First-principles data

r2SCAN with semicore states predicts that an In atom (bonded to 5 O at 2.06 to 2.40 Å) in underdense amorphous InGaZnO4 of density 4.75 g/cm³ (defect-free, quenched sample 5) (remark: such values missed their lab check, which had only other elements; a learned potential made the glass) has a quadrupole coupling C_Q of ¹¹⁵In of 179 MHz.